First-principles data

HISS run on Ta2WMoO11 (R3m), 2D slab, 2 layers thick finished: theoretical smallest valence-to-conduction band gap at the same k-point = 4.885 eV
PBEsol run on Pb3Sn2Se5, slab model of the (010) surface, thickness ≈ 9 Å, indexed as {100} in the underlying cubic cell, Mg substituted for the outermost Sn finished: theoretical smallest valence-to-conduction band gap at the same k-point = 0.454 eV
HSE06 run on In5PAs2Sb2 (I-4m2), (100) facet, 4.4 Å thick finished: theoretical smallest valence-to-conduction band gap at the same k-point = 1.518 eV
GAM run on SbSeCl (P6_3mc), 2D slab, 2 layers thick finished: theoretical smallest valence-to-conduction band gap at the same k-point = 0.944 eV
HSE06 run on Cd2HgSe2Te (Cm), (010) facet, 8.8 Å thick finished: theoretical smallest valence-to-conduction band gap at the same k-point = 1.832 eV
HSE06 run on InAl2Sb3 (Cc), (010) facet, 13.3 Å thick finished: theoretical smallest valence-to-conduction band gap at the same k-point = 1.665 eV
HSE12 run on CuIn2AsTe2 (I-4m2), (100) facet, 8.7 Å thick finished: theoretical smallest valence-to-conduction band gap at the same k-point = 1.109 eV
r2SCAN run on In2Ga2AlAs5 (I-4m2), (100) facet, 6.2 Å thick finished: theoretical smallest valence-to-conduction band gap at the same k-point = 1.014 eV
HISS+SOC run on Ga4Se3S (Pmc2_1), 2D slab, 1 monolayer finished: theoretical smallest valence-to-conduction band gap at the same k-point = 3.318 eV
vdW-DF-C09 run on Sc4TiO4Se4 (C2/m) (remark: doubtful: the gap is so narrow that the bands may be crossed or inverted) finished: theoretical smallest valence-to-conduction band gap at the same k-point = 0.151 eV
r2SCAN+rVV10 run on Tl2HgSnTe4 (I-42m), (100) facet, 16.8 Å thick finished: theoretical smallest valence-to-conduction band gap at the same k-point = 1.059 eV
r2SCAN+D3(BJ) run on ScI3 (R-3), sheet, 2 layers finished: theoretical smallest valence-to-conduction band gap at the same k-point = 2.614 eV